| Formula | Space group | System | Method | Result |
|---|---|---|---|---|
| Sc₂Ge₃ | Immm | (011) slab, outermost layer a half-occupied layer of Ge, subsurface Sc | r2SCAN | electron work function 4.16 eV |
| orthorhombic GeS₂ | Fdd2 | (111) slab, outermost layer S, subsurface Ge and S, from the bulk band edges | r²SCAN+rVV10 | valence band maximum below the vacuum level 6.74 eV |
| PaCl₅ | C2/c | (010) slab, outermost layer Cl, subsurface 2 Cl, from the bulk band edges | HSE06 | valence band maximum below the vacuum level 8.96 eV |
| Ni₂V₂O₇ | P2₁/c | (010) slab, outermost layer O (out of Ni₂O₅), subsurface V, O, Ni₂O₄ (out of Ni₂O₅) and O | r²SCAN+U | O surface-atom displacement along the outward normal, referenced to the slab center 0.33 Å |